Calculated properties

compound  symmetry  system  functional  result
Ta5MoN6  P31m  neutral N vacancy (next to 5 Ta), 36-atom cell  BEEF-vdW  density of states within about 0.4 eV of the Fermi energy 0.285 states/eV per atom
MgPd7Sb2As2  C2/m, #12  phosphorus on the arsenic site, 1 of 8 replaced  r²SCAN+rVV10+SOC  density of states within about 0.4 eV of the Fermi energy 0.424 states/eV per atom
Hf4CN  I41md  -  BEEF-vdW  density of states within about 0.4 eV of the Fermi energy 0.484 states/eV per atom
SrCo2PAs  I4mm, #107  zinc on the cobalt site, 1 of 10 replaced  PBEsol  density of states within about 0.4 eV of the Fermi energy 0.736 states/eV per atom; spin polarization near the Fermi level 5.17 %; net spin magnetization integrated over the cell 3.013 μB; largest local spin magnetic moment μ_spin 0.372 μB